First-principles data

OH-terminated amorphous SiO2 (4.1 OH nm⁻²), reaction O-[C4H12NSi]* + MoOF4 → O-MoOF3* + [C4H12NSi]F at a full inhibitor layer of bis(dimethylamino)dimethylsilane (bound by SiMe2(NMe2)2 + H* → SiC4H12N* + C2H7N; 2.1 per nm²), lateral cell area 1.45 nm², under 10 Pa of gas / transition-state theory on r²SCAN+rVV10 (remark: not checked against measurements; one patch of a glass that a learned potential made; the slab has a lower form; with estimated vibrations) / log10 of the net rate per site in s⁻¹ at 250 °C, for this reaction in the absence of competing ones -9.9 / log10 of the net rate per site in s⁻¹ at 400 °C, for this reaction in the absence of competing ones -7.9 / log10 of the net rate per site in s⁻¹ at 550 °C, for this reaction in the absence of competing ones -6.6
CH3NC* + O* → CH2NC* + OH* step on the (0001) surface of Ru / RPBE//rev-vdW-DF2 / ETS − EIS, with the reactants adsorbed separately as the initial state 1.45 eV
gas-phase reaction Si(CH3)3(N(C(CH3)(NCH(CH3)2))(CH(CH3)2)) → CH3CH(CH3)NC(CH3)NC(CH3)CH3 + SiH(CH3)3 / ωB97M-V//PBE0-D3(BJ) (remark: not checked against measurements) / molar enthalpy of reaction at 298 K 129.4 kJ/mol
hydrogen interstitial (H_i) in amorphous Ga-Zn oxide with Ga:Zn = 2:1, defect charge -1, hydroxyl bridging Ga and Zn via its O, with bonds of 1.89 and 2.07 Å respectively, H to next O 2.49 Å / r²SCAN (remark: a learned potential made the glass; this method's wavenumbers just missed their lab check) / harmonic O-H stretching frequency 3711 cm^-1 / d(O–H) 0.968 angstrom / net Bader charge of H 0.59 e
monoclinic P21/c HfO2 doped with 6.25% Sn on the cation sites, +2% biaxial strain relative to the polar phase's (111) plane, lowest-energy orientation for this phase, one Hf30Sn2O64 SQS cell / r²SCAN+rVV10 (remark: not checked against measurements) / mean static k value at fixed strain 18.1 / out-of-plane static dielectric constant (constant strain, long axis ~55° and twofold axis ~55° from the film normal, normal inside the obtuse angle) 18.9 / mean optical dielectric constant 4.71 / minimum principal static dielectric constant (clamped, constant strain) 15.4 / intermediate principal static dielectric constant (strain-clamped) 19.1 / largest principal low-frequency dielectric constant, clamped (fixed strain) 20.0
tetragonal P42/nmc ZrO2 with Ce substituting 6.25% of the cations, 0% biaxial strain relative to the polar phase's (001) plane, lowest-energy orientation for this phase, one Zr30Ce2O64 SQS cell / r²SCAN (remark: the same calculation in r2SCAN+rVV10 missed its lab check) / film energy relative to the polar orthorhombic phase (Pca2_1) film 25.3 meV per formula unit
gas-phase dissociative ionization e⁻ + Si(NH2)(NMe2)2 → Si(NMe2)2⁺ + NH2 + 2 e⁻ / B2GP-PLYP-D3(BJ)//ωB97X-D3(BJ) (remark: not checked against measurements) / thermodynamic energy threshold E_thr at 0 K 9.87 eV
bare (111)-oriented iridium surface, intact adsorbed EtSH, adsorbed at an areal density of 0.98/nm² / r²SCAN on r²SCAN+rVV10 geometries / work function of the adsorbate-covered surface 4.44 eV
gaseous SiCl3(NEtMe), name: trichloro(ethylmethylamino)silane / binary-encounter-Bethe (BEB) theory on Hartree-Fock orbitals with an ωB97M-V threshold (remark: not checked against measurements) / maximum total EI cross section 21.2 Å² / position of the maximum in the electron ionisation cross-section 74 eV
the aqueous cleavage of the Ge-Ge bond of GeH2(GeH3)-GeH3 (a cluster model of germanium) by H2F3⁻, 3 further explicit waters, etchant at 1 mol/L, direct path with no adduct / PBE0-D3(BJ)/SMD//B3LYP-D4 (remark: this method missed its lab check; ωB97M-V's barriers for Ge and SiGe are far above those from measured etch rates) / largest free energy barrier at 25 °C measured from the reactants or any preceding minimum 155.6 kJ/mol / decadic logarithm of the Eyring–Polanyi rate per bond in s⁻¹ at 25 °C with etchant at 1 mol dm⁻³ -14.5
the sixth intermediate in the aqueous cleavage of the Si-N bond of Si(NH2)2F-NHSiH3 (a cluster model of silicon nitride) by water (helped by H2PO4⁻), 3 further explicit waters, etchant at 1 mol/L, associative path; at this point: adduct / B3LYP-D4/C-PCM / silicon–nitrogen separation along the bond to the leaving group 1.792 angstrom
elementary step CH3NCH2* + * → CH3NCH* + H* on RuAl(100) with Al termination / harmonic transition-state theory on rev-vdW-DF2 (remark: this method missed its lab check on barriers) / log10 of the forward rate constant in s⁻¹ at 200 °C 9.3 / log10 of the forward rate constant in s⁻¹ at 300 °C 10.1 / log10 of the forward rate constant in s⁻¹ at 400 °C 10.6 / log10(k_rev/s⁻¹) at 300 °C, per site at unit coverages 9.8 / log10 of the fraction of gas-phase collisions with the surface that lead to reaction at 300 °C 0.0
TiAl3 [I4/mmm], oxygen trapped by the aluminum vacancy, lowest in energy of the symmetry-distinct Al sites, O coordination: 2 Al + 2 Ti / r²SCAN / O LVM energy (lowest of 3 modes, fixed host) 33 meV / O vibrational energy ħω (middle of three modes, frozen host lattice) 45 meV / highest O vibrational frequency ħω in the rigid-lattice approximation 65 meV
CoSi2, (132) face, fluorite structure, unreconstructed, vicinal to (111), terraces terminated by a complete Si-Co-Si trilayer, third most stable edge termination in PBEsol at mid-range chemical potentials, lowest-coordinated atom 4-fold Co, Si deficit of 1 per period relative to bulk plus terraces / GGA-PBEsol (remark: not checked against measurements) / vacuum work function 4.61 eV
CHCHCH* dissociation into C2H2* and CH* on the Al/Rh-terminated RhAl(110) surface / r²SCAN+rVV10//rev-vdW-DF2 (remark: not checked against measurements) / reaction energy E_rxn, non-interacting separate adsorbates 0.02 eV
SiH2OCH3 adsorbed on Si-terminated NbSi2(10-12) / optB88-vdW//rev-vdW-DF2 (remark: the same calculation in rev-vdW-DF2 missed its lab check; the surface itself rearranges) / E_f (vs. CH4(g), H2O(g), SiH4(g), H2(g)) -0.85 eV
α-Ge, substitutional nitrogen impurity, total spin moment of 0 μB in the +1 charge state and 1 μB in the 0 charge state / HSE (remark: such values missed their lab check) / relaxation energy in charge state +1, from the equilibrium geometry of charge state 0 0.03 eV / Huang–Rhys factor S for relaxation in charge state +1 from the geometry of charge state 0 1.7 / effective phonon energy ħΩ in charge state +1, along the +1/0 configuration coordinate 19 meV / relaxation energy in charge state 0, from the equilibrium geometry of charge state +1 0.03 eV / Huang–Rhys factor S for relaxation in charge state 0 from the geometry of charge state +1 1.6 / effective phonon energy ħΩ in charge state 0, along the +1/0 configuration coordinate 19 meV
substitutional fluorine impurity (F_O) in amorphous InGaZnO4 prepared by melt quenching at 270 K/ps, nearest neighbors of the original O atom: Ga (1.87 Å), Zn (2.03 Å), Zn (2.05 Å), In (2.26 Å), EF = EC, vs. ½F2 and ½O2 / HSE (remark: a learned potential made the glass; not checked against measurements; one site in one model; includes a lasting rearrangement of the glass) / defect formation energy, q = +1 -0.72 eV / defect formation energy, q = -1 0.30 eV
adsorbed Ti(C6H6) on the silicon-terminated (210) surface of TiSi (indexed with b < c < a) / r²SCAN+rVV10//rev-vdW-DF2 (remark: the same calculation in rev-vdW-DF2 missed its lab check) / formation energy E_f with respect to solid titanium and gaseous CH4 and H2 5.87 eV
HfO2:Gd (Pca2₁, 12.5% cation-site substitution, 3.12% of O sites vacant for charge balance), (001) film, 0% biaxial strain, one Hf28Gd4O62 SQS / GGA-PBEsol (remark: not checked against measurements; 4f levels left out) / calculated E_gap (counting any defect levels) 3.82 eV
wurtzite Al0.75Sc0.25N with 16.7% Ga on the cation sublattice, single-domain (0001) epitaxial film, +1% biaxial strain, alloy modeled by one Al28Sc12Ga8N48 SQS / GGA-PBEsol (remark: the same calculation in r2SCAN+rVV10 missed its lab check) / clamped-film piezoelectric coefficient d33,f along the film normal 11.22 pm/V
a-In–Ga–Zn–O with cation ratio In:Ga:Zn = 1:1:2, O atom (bonded to 1 In, 1 Ga and 2 Zn at 1.91 to 2.21 Å), defect-free quenched configuration #1 / HSE06 on r²SCAN geometries (remark: such values missed their lab check; a learned potential made the glass; the sign means little, as η is near 1) / C_Q (e²qQ/h) of ¹⁷O -2.13 MHz
CuI* + B* → Cu* + BI* on Cu(111) / rev-vdW-DF2 (remark: this method puts whole depositions too far uphill) / reaction energy E_rxn, non-interacting separate adsorbates -0.27 eV
bare monoclinic HfO2(-111), one impact of a neutral 35 eV Ar atom, incident along the normal, aimed at a point 0.1 Å from the highest Hf atom, on a line that passes 1.69 Å from O at the top and 0.10 Å from Hf 0.9 Å below the top, slab at 0 K / r²SCAN molecular dynamics (remark: one trajectory, not a mean) / kinetic energy of the remaining atoms at the end of the simulation (191 fs) 7.54 eV / final ΔE_pot (t = 191 fs) 11.18 eV / energy lost to the surrounding solid (modeled as damping) by the end of the simulation at 191 fs 1.17 eV